We ran GGA-PBE on tin at the niobium position (SnNb) in ScNbIr6B [No. 216] (on 1 of 4 sublattice sites) and found that its density of states within about 0.4 eV of the Fermi level is 0.384 states/eV per atom.

We ran r²SCAN on a (11-20)-oriented surface of AuCuSn2 [No. 149] (11.0 Å thick layer) and found that its mean distance to the nearest neighbour is 2.642 Å, its distance between the film's outermost nuclei is 9.481 Å and its shortest distance between two atoms is 2.575 Å.

When a (11-20)-oriented surface of LaAgZnAs2 [No. 156] (6.4 Å thick layer) is calculated with PBE+D3(BJ), the electron affinity is 3.4 eV.

We ran PET-MAD-S 1.6 (machine-learned potential) on Pb3S2Se [No. 12] and found that its bulk modulus is 53 GPa.

We ran DFT-LDA on Ba8Bi2AsP [Amm2] (remark: doubtful: it includes the strain energy of another functional's geometry) and found that its energy of mixing from Ba4BiAs and Ba4BiP in the Cmcm structure is 0.020 meV/atom.

When Ga substituting for Si (4-fold site) in Sn2GeSi3N8 [Imm2] (1 in 6) is calculated with GGA-PBE, the theoretical widest gap near the Fermi level is 1.165 eV and the theoretical gap between filled and empty levels is 0.000 eV.

When In7Bi [P-6m2] is calculated with MACE-MPA-0 (machine-learned potential), the shear modulus (Hill average) is 2.02 GPa, the Young's modulus (Hill average) is 5.92 GPa, the elastic constant C11 is 32.65 GPa, the elastic constant C12 is 30.73 GPa, the elastic constant C13 is 26.23 GPa and the elastic constant C33 is 46.00 GPa.

We ran GGA-PBEsol on a (100)-oriented surface of AgCuS [No. 63] (7.8 Å thick layer) and found that its surface energy is 0.3 J/m².

We ran DFT-LDA on PdAu2Ag2Sb [No. 115] and found that its lattice constant a is 4.117 Å and its lattice constant c is 7.057 Å.

When a (11-20)-oriented surface of Al2BAs3 [No. 156] (9.5 Å thick layer) is calculated with GGA-PBEsol, the mean distance to the nearest neighbour is 2.245 Å, the distance between the film's outermost nuclei is 8.530 Å and the shortest distance between two atoms is 2.035 Å.

When Ag substituting for Y in B2 MgY [Pm-3m] (1 in 16) is calculated with DFT-LDA (remark: doubtful: it includes the strain energy of another functional's geometry), the substitution energy is 0.5 eV.

When a (100)-oriented surface of PbSn3O8 [No. 65] (3.4 Å thick layer) is calculated with GGA-PBEsol (remark: doubtful), the work function is 6.2 eV.

When TiCuAl2 [No. 44] is calculated with EAM (force field) (remark: doubtful: it relaxed to a cell whose proportions differ from the given one's by over 8%), the bulk modulus is 82 GPa.

We ran GGA-PBEsol on barium at the lanthanum position (BaLa) in La2BiO2 [No. 139] (on 1 of 10 sublattice sites) (remark: doubtful) and found that its density of states within about 0.4 eV of the Fermi level is 0.172 states/eV per atom.

When a (11-20)-oriented surface of ordered Si0.5Ge0.25Sn0.25 [No. 160] (8.2 Å thick hydrogen-passivated film) is calculated with GGA-PBE, the theoretical smallest direct gap is 1.222 eV.

When a (001)-cut slab of FeCo2 (~8 Å slab cut parallel to {0001} of the hexagonal parent structure, with Mn occupying the outermost Fe sites) is calculated with optB88-vdW, the magnetic moment is 2.0 μB per atom.

When a nanosheet of 3R-MoSe2 [No. 160] (4 monolayers) is calculated with GGA-PBE (remark: doubtful), the ionization energy is 5.1 eV.

We ran GGA-PBEsol on a neutral sulfur monovacancy (VS) (site 1 of 3) in a sheet of ordered GaSe0.625S0.375 (calculated in a cell of 32 atoms) and found that its height between the outermost atoms is 4.851 Å, its mean outward shift of the defect site's first shell of neighbours is -0.224 Å and its largest shift of a host atom is 0.435 Å.

When the (110) surface of In2O3 [C2/m] (6.4 Å film) is calculated with LAK, the theoretical band gap is 1.8 eV. Experiment gives bulk In2O3 (cubic bixbyite, Ia-3) an optical gap of 3.75 eV.

We ran PBE+D3(BJ) on SnSSe [P3m1] and found that its lattice constant a is 3.747 Å, its lattice constant c is 11.82 Å, its density is 5.305 g/cm³, its mean distance to the nearest neighbour is 2.638 Å and its mean spacing of the layers is 5.912 Å.

We ran GW (G0W0 from PBEsol) on beta-SiC and found that its theoretical band gap is 2.2 eV. In the lab, it shows a band gap of 2.2 eV (β (cubic, diamond-type)).

We ran r²SCAN on the (10-10) surface of SiAl2 [P-3m1] (22.2 Å film) (remark: doubtful: it includes the strain energy of another functional's geometry) and found that its surface energy is 0.9 J/m².

We ran DFT-LDA on In2Ga3As4Sb [No. 160] (remark: doubtful: it includes the strain energy of another functional's geometry) and found that its formation energy is -0.2 eV per atom.

When Cs2AgGaF6 [No. 225] is calculated with GGA-PBE, the volume is 18 Å³ per atom.